Calculated properties

Within r2SCAN+rVV10, RuC3O3Br2 (space group C2/m) is found to have an adhesion energy per unit area on Ag(111) calculated with r2SCAN+rVV10 of 0.23 J/m2. Al2Si3C4O (space group Cmc2_1, no. 36) (partner: Ag(111)) was studied in r2SCAN+rVV10, where its adhesion energy per unit area on Ag(111) calculated with r2SCAN+rVV10 equals 0.92 J/m2, its r2SCAN+rVV10 wetting ratio with Ag(111) equals 0.39 and its r2SCAN+rVV10 interfacial energy with Ag(111) equals 1.43 J/m2. Within r2SCAN+rVV10, BaSrO2 (space group R-3m, no. 166) (partner: Ag(111)) is found to have an adhesion energy per unit area on Ag(111) calculated with r2SCAN+rVV10 of 0.67 J/m2, a r2SCAN+rVV10 wetting ratio with Ag(111) of 0.29 and a r2SCAN+rVV10 interfacial energy with Ag(111) of 1.11 J/m2. Within r2SCAN+rVV10, β-Si3N4 (partner: Ag(111)) is found to have an adhesion energy per unit area on Ag(111) calculated with r2SCAN+rVV10 of 1.56 J/m2, a r2SCAN+rVV10 wetting ratio with Ag(111) of 0.66 and a r2SCAN+rVV10 interfacial energy with Ag(111) of 2.46 J/m2.